First-principles data

AgHgTi6 (Pm-3, No. 200) | r²SCAN+rVV10 | E_f: -0.07 eV/atom